DFT results

With SevenNet-0+D3(BJ) (machine-learned potential), we obtain for Sb substituting for S (site 3 of 3) in Hf2ZrS3Se3 in P3m1 (1 in 12) a substitution energy E_sub of 2.84 eV.

With SevenNet-l3i5 (machine-learned potential), we obtain for a P dopant on a Te site in WMoS₂Te₂ in P6̄m2, #187 (1/8 substitution) (remark: doubtful: it includes the strain energy of another functional's geometry) a substitution energy E_sub of -0.46 eV.

With PET-OMat-S (machine-learned potential), we obtain for an Au dopant on a Zn site (site 1 of 2) in 4H-ZnS in P6₃mc, #186 (1/16 substitution) a substitution energy E_sub of 2.42 eV.

Calculations on In substituting for Cd in Mg3CdS4 in R3m (under -1.5% of biaxial strain in the (111) plane, 1 in 4) with DFT (r2SCAN) (remark: doubtful: it includes the strain energy of another functional's geometry) yield a substitution energy E_sub of 1.42 eV.

Calculations on Tl substituting for Cd in Cd2Ta2O7 in Fd-3m (1 in 8) with SevenNet-l3i5 (machine-learned potential) yield a substitution energy E_sub of 0.87 eV.

With PET-OMat-S (machine-learned potential), we obtain for a Sn dopant on a Ti site in HfTi₂N₃ in P3̄m1, #164 (1/8 substitution) a substitution energy E_sub of 6.62 eV.

Calculations on a Si dopant on a Ga site in InGaAsSb in R3m, #160 (1/7 substitution) with DFT (PBE) (remark: doubtful: it includes the strain energy of another functional's geometry) yield a substitution energy E_sub of 1.14 eV.

Calculations on Hf substituting for Ti in Ti in Fm-3m (1 in 27) with DFT (PBEsol) (remark: doubtful: it includes the strain energy of another functional's geometry) yield a substitution energy E_sub of 0.22 eV.

Calculations on a Sb dopant on a Ge site (next to 6 Te) in SnGe₂SeTe₂ in P3m1, #156 (1/8 substitution) with SevenNet-0 (machine-learned potential) yield a substitution energy E_sub of 0.12 eV.

Calculations on a Ga dopant on an Al site (site 4 of 5) in WMoAl₁₀ in P312, #149 (1/30 substitution) with PET-MAD-S 1.6 (machine-learned potential) yield a substitution energy E_sub of 0.41 eV.

Calculations on a Sn dopant on an Al site (next to 12 Al) in CuAl₃ in P4/mmm, #123 (1/24 substitution) with PET-OMAD-S (machine-learned potential) yield a substitution energy E_sub of 0.68 eV.

With DFT (PBEsol), we obtain for a P dopant on a N site (next to 1 Al and 3 Ga) in GaAlN₂ in R3m, #160 (1/14 substitution) (remark: doubtful: it includes the strain energy of another functional's geometry) a substitution energy E_sub of 2.69 eV.